DFT results

| crystal | space group | functional | result | lab value |
|---|---|---|---|---|
| zinc-blende ZnO | - | PBEsol+D3 | arithmetic mean of the Voigt and Reuss shear moduli 18.64 GPa; Hill-averaged Young's modulus 53.42 GPa; stiffness matrix element C44 44.27 GPa; polycrystalline shear wave velocity 1.796 km s⁻¹; Debye temperature ΘD from the average sound velocity 267.9 K | ZnO (hexagonal, P63mc): Young's modulus = 122 GPa (polycrystal, 293 K); ZnO (wurtzite, P63mc): shear modulus = 45.55 GPa (single crystal, 293 K, Hill average from single-crystal constants, ultrasonic pulse), transverse speed of sound = 2.833 km/s (single crystal, 293 K, Hill average from single-crystal constants, ultrasonic pulse), Debye temperature = 416 K (calorimetric, low-temperature limit) |
| tetragonal Cd2 Cl7 K3 | I4/mmm | PET-OMat-S (machine-learned potential) | arithmetic mean of the Voigt and Reuss shear moduli 9.14 GPa; Hill-averaged Young's modulus 24.23 GPa; stiffness matrix element C11 43.58 GPa; stiffness matrix element C12 11.31 GPa; stiffness matrix element C13 14.47 GPa; stiffness matrix element C33 40.17 GPa | - |